First-principles data

An ordered monolayer of the phosphonic acid C10H6F17O3P (R-PO(OH)2 → RPO3* + H2, R = 1H,1H,2H,2H-perfluorodecyl) on adsorbate-free Ru(0001) surface (surface density 2.27 molecules per nm², 1 in each cell) was studied in optB88-vdW on rev-vdW-DF2 geometries (remark: not checked against measurements), where its monolayer formation energy per molecule from the uncoated substrate and the vapor (negative values favorable) equals -2.75 eV.

Within optB88-vdW on rev-vdW-DF2 geometries, an ordered monolayer of the phosphonic acid C10H6F17O3P (R-PO(OH)2 → RPO3H* + H*, R = 1H,1H,2H,2H-perfluorodecyl, H* on a surface anion) on unfunctionalized Cu<sub>2</sub>O(111) (surface density 3.23 molecules per nm², 1 in each cell) (remark: not checked against measurements; a non-stoichiometric surface may be more stable; includes a rearrangement of the surface) is found to have a monolayer formation energy per molecule from the uncoated substrate and the vapor (negative values favorable) of -3.58 eV.

An ordered monolayer of the alcohol C8H18O (R-OH → RO* + ½ H2, R = octyl) on adsorbate-free Cu(111) surface (surface density 5.21 molecules per nm², 2 in each cell) was studied in BEEF-vdW on rev-vdW-DF2 geometries (remark: not checked against measurements), where its monolayer formation energy per molecule from the uncoated substrate and the vapor (negative values favorable) equals -0.33 eV and its bare-substrate work function equals 4.99 eV.

An ordered monolayer of the carboxylic acid C13H10O2 (R-COOH → RCOO* + ½ H2, R = biphenyl-4-yl) on adsorbate-free Mo(110) surface (surface density 4.09 molecules per nm², 2 in each cell) was studied in BEEF-vdW on rev-vdW-DF2 geometries (remark: not checked against measurements; a carboxylate has bent over, and binds through its carbon too), where its monolayer formation energy per molecule from the uncoated substrate and the vapor (negative values favorable) equals -2.13 eV.

An ordered monolayer of the phosphonic acid C12H27O3P (R-PO(OH)2 → RPO3H* + ½ H2, R = dodecyl) on bare Ag(111) (4.63 molecules per nm², 1 per cell) was studied in rev-vdW-DF2 (remark: not checked against measurements), where its monolayer formation energy per molecule from the uncoated substrate and the vapor (negative values favorable) equals -1.96 eV, its reaction energy per unit area relative to the uncoated surface and gas-phase molecules (negative = favorable) equals -9.1 eV/nm² and its bare-substrate work function equals 4.77 eV.

Within BEEF-vdW on rev-vdW-DF2 geometries, an ordered monolayer of the carboxylic acid C13H10O2 (R-COOH → RCOO* + ½ H2, R = biphenyl-4-yl) on bare TiN(100) (3.74 molecules per nm², 1 per cell) (remark: not checked against measurements) is found to have a monolayer formation energy per molecule from the uncoated substrate and the vapor (negative values favorable) of -2.62 eV and a bare-substrate work function of 3.15 eV.

An ordered monolayer of the thiol C8H18S (R-SH → RS* + H*, R = octyl, H* on a surface anion) on bare anatase TiO2(101) (3.45 molecules per nm², 2 per cell) was studied in rev-vdW-DF2 (remark: not checked against measurements; protons moved, so the layer isn't quite the equation's product), where its monolayer formation energy per molecule from the uncoated substrate and the vapor (negative values favorable) equals -1.34 eV and its reaction energy per unit area relative to the uncoated surface and gas-phase molecules (negative = favorable) equals -4.6 eV/nm².

An ordered monolayer of the phosphonic acid C8H19O3P (R-PO(OH)2 → RPO3H* + ½ H2, R = octyl) on adsorbate-free Ta(110) surface (surface density 4.35 molecules per nm², 1 in each cell) was studied in optB88-vdW on rev-vdW-DF2 geometries (remark: not checked against measurements), where its monolayer formation energy per molecule from the uncoated substrate and the vapor (negative values favorable) equals -4.07 eV.

An ordered monolayer of the thiol C12H10S (R-SH → RS* + H*, R = biphenyl-4-yl, H* on a surface anion) on bare monoclinic WO3(001) (1.84 molecules per nm², 1 per cell) was studied in optB88-vdW on rev-vdW-DF2 geometries (remark: not checked against measurements; protons moved, so the layer isn't quite the equation's product), where its monolayer formation energy per molecule from the uncoated substrate and the vapor (negative values favorable) equals -1.62 eV.

An ordered monolayer of the carboxylic acid C3H6O2 (R-COOH → RCOO* + ½ H2, R = ethyl) on bare W(110) (4.04 molecules per nm², 2 per cell) was studied in optB88-vdW on rev-vdW-DF2 geometries (remark: not checked against measurements), where its monolayer formation energy per molecule from the uncoated substrate and the vapor (negative values favorable) equals -2.39 eV.

An ordered monolayer of the aminosilane C15H35NSi (O-H* + R-SiMe2(NMe2) → O-SiMe2R* + HNMe2, R = undecyl) on hydroxylated α-quartz SiO<sub>2</sub>(0001) (9.7 geminal silanols/nm²) (surface density 2.44 molecules per nm², 2 in each cell) was studied in r2SCAN+rVV10 on rev-vdW-DF2 geometries (remark: not checked against measurements), where its monolayer formation energy per molecule from the uncoated substrate and the vapor (negative values favorable) equals -1.19 eV.

Within BEEF-vdW on rev-vdW-DF2 geometries, an ordered monolayer of the amine C10H6F17N (R-NH2 → RNH2*, R = 1H,1H,2H,2H-perfluorodecyl) on adsorbate-free monoclinic HfO<sub>2</sub>(001) surface (surface density 2.53 molecules per nm², 2 in each cell) (remark: not checked against measurements; includes a rearrangement of the surface) is found to have a monolayer formation energy per molecule from the uncoated substrate and the vapor (negative values favorable) of -2.14 eV.